DFT results

- Sc2AlN3 (Cmcm), (001) surface, 8.7 Å film: PBEsol calculated VBM–CBM gap 0.6 eV